Simulation summary

- Ta3N5 (Cmcm, #63), Se atom occupying a N lattice site, on the 8f site with 3 Ta neighbours at a mean 2.01 Å: HSE06 (remark: a further charge may be stable; this method missed its lab check) most positive stable charge 5 e, lowest stable net charge 0.00 e
- MoSi2, (3 3 -2) facet, C11b structure, unreconstructed, vicinal to (110), second lowest-energy edge termination in PBEsol at midway chemical potentials, whose least coordinated atom is Si with 5 neighbours, stoichiometric: RPBE on rescaled PBEsol geometries (remark: not checked against measurements) surface energy σ 2.14 J m-2
- IrAl (Pm-3m, #221), I interstitial defect, most stable site, I next to 2 Al and 4 Ir, host Al displaced off the lattice sites, I taken from HI with release of H2: RPBE on rescaled r2SCAN geometries (remark: not checked against measurements; the real crystal is probably full of vacancies, unlike this ideal one; the small cell strains the interstitial, raising its energy) solution energy E_sol excluding zero-point energy 13.01 eV, solution energy E_sol with r²SCAN ZPE 13.05 eV
- gas-phase reaction In(CH3)3 + H2O2 → In(CH3)2(OOH) + CH4: ωB97M-V//ωB97X-D3(BJ) (remark: this method missed its lab check on activation energies) activation enthalpy ΔH‡ at 298 K for the singlet pathway from isolated reactants 27.5 kJ/mol
- amorphous Ga-Zn oxide (Ga:Zn = 1:2), O atom (bonded to 4 Zn; 2.72 Å from the defect) at an O vacancy holding one H (charge +1; as H on metal; the missing O was bonded to 4 Zn; nearest metals Zn at 1.7 Å, Zn at 1.9 Å, Zn at 2.1 Å, Zn at 2.4 Å and Zn at 3.4 Å): r2SCAN (remark: such values missed their lab check; a learned potential made the glass) NQCC C_Q for ¹⁷O 3.55 MHz, electric field gradient asymmetry parameter 0.25
- perovskite KNbO3, (111) film at 0% biaxial strain, space group R3m, pseudocubic axes a ≤ b ≤ c, single domain at 0 K and fixed strain: LDA (remark: the same calculation in r2SCAN+rVV10 missed its lab check; functionals give different space groups; the cell is polar, so this may be a frozen ferroelectric's response) smallest principal component of the static permittivity tensor 51.9, middle eigenvalue of ε_static 88.1, max. principal static k-value 98.7
- Ru (P63/mmc), Al-N pair (Al on Ru's site and interstitial N), 96-site supercell, 4.53 Å apart, sharing 1 host neighbour, N beside 6 Ru: r2SCAN change in relaxation volume upon pair formation -0.3 Å³, maximum displacement d_max of the host atoms 0.13 angstrom, Al Bader charge 2.02 e, shortest aluminum-ruthenium distance 2.60 angstrom, distance of the aluminum atom from its nominal lattice position 0.05 angstrom, N Bader charge -1.08 e
- alpha-Al2O3 (R-3c, #167), complex of a F atom occupying an O lattice site and a H interstitial defect, net spin 1 μB at charge +3 and 0 μB at charge +2, in a metastable form at charge +3: DD-r2SCAN + one-dimensional multiphonon theory with HSE06 coupling (remark: the pair isn't bound at some charges; the repulsion is overstated; such values missed their lab check badly, and real capture can be far faster) σp (direct multiphonon, 300 K, q = +2) 3.9e-20 cm²